We ran r2SCAN, from the optical spectrum on YRh4Al6 in P-6m2, hexagonal and found that its plasma energy of the free electrons is 4.24 eV.
When LiZnIn in Pnma, orthorhombic is calculated with r2SCAN, from the optical spectrum, the plasma energy of the free electrons is 5.60 eV.
We ran PBEsol, from the optical spectrum on BaMo6S8 in R-3 (wavelength: 633, thickness: 10) and found that its plasma energy of the free electrons is 1.77 eV.
We ran r2SCAN, from the optical spectrum on CaSn in P4/mmm and found that its plasma energy of the free electrons is 6.05 eV.